Calculated properties

PdTa₆V₂ in Immm, orthorhombic, +1% uniaxial strain parallel to [010] by r²SCAN -> largest Ta–ligand distance in the first coordination shell 3.284 Å, mean strain normal to the load axis -0.323 %
TaCu6Al5 in Cmmm by r²SCAN -> largest Ta–ligand distance in the first coordination shell 3.148 Å
Al₂C₂Ta in Immm, orthorhombic, external pressure of 3 GPa by r²SCAN -> largest Ta–ligand distance in the first coordination shell 2.175 Å, volume strain εV -1.507 %
TaV2 in Cmmm, +0.8% uniaxial strain along [100] by r²SCAN -> largest Ta–ligand distance in the first coordination shell 3.122 Å, mean strain normal to the load axis -0.318 %
TaW5Mo in Fmm2, -1.5% biaxial strain in the (001) plane by r²SCAN -> largest Ta–ligand distance in the first coordination shell 2.821 Å, strain component in the direction normal to (001) 1.307 %
Hf₃Si₄Ta₃ in Amm2, orthorhombic by r²SCAN -> largest Ta–ligand distance in the first coordination shell 2.726 Å
Ta2Zn in Fmmm, -1% uniaxial strain along [010] by r²SCAN -> largest Ta–ligand distance in the first coordination shell 3.594 Å, mean strain normal to the load axis 0.327 %
NNbTa in Cm, monoclinic, (001) biaxial strain, ε = -0.75% by r²SCAN -> largest Ta–ligand distance in the first coordination shell 2.154 Å, strain component in the direction normal to (001) 0.696 %